tetragonal SrMoO4 [I4/mcm, #140] by DFT-PBEsol => formation energy from the elements -2.6 eV per atom; vs expt.: SrMoO4 (I41/a): formation enthalpy -370.3 kcal/mol (298 K)
tetragonal Co2RhAl [P4/mmm, #123] by hybrid DFT (HSE06) => formation energy from the elements -0.6 eV per atom
Pd2CuSn [Pmmm] by MS0 (remark: doubtful: it includes the strain energy of another functional's geometry) => formation energy from the elements -0.4 eV per atom
rhombohedral In6Se3S2 [R-3m, #166] by DFT-PBEsol => formation energy from the elements -0.4 eV per atom